Calculated properties

Q: What does r2SCAN meta-GGA give for trigonal SrZn2Sb2 (No. 164) (+2.4% [1-100] uniaxial strain)?
A: The mean transverse strain ε_trans is -0.557 %.